formula & symmetry & system & method & result \\
\hline
titanium tantalum vanadium silicide (TiTa$_{2}$VSi$_{8}$) & C2, No. 5 & neutral Si vacancy ($\mathrm{Vac_{Si}}$) (next to 2 Si, 4 Ta and 2 V), 36-atom supercell, elemental reference states & DFT-PBEsol & formation enthalpy -0.5 eV \\
La2Ti2O7 & - & (110) film, about 12 Å thick (on the ordered crystal's own axes) & HISS & calculated E$_{gap}$ 6.2 eV \\
calcium yttrium hafnium arsenide (CaY$_{2}$HfAs$_{4}$) & P2/m, No. 10 & Ta incorporated on the Hf sublattice ($\mathrm{Ta_{Hf}}$), site fraction 1/4 & DFT-PBEsol & density of states within about 0.4 eV of the Fermi energy 0.193 states/eV per atom \\
MnAu3 & - & (0001) film, about 9 Å thick, with Pt for the outermost Au & DFT (r2SCAN) & highest spin magnetic moment among all atomic sites 4.476 Bohr magnetons \\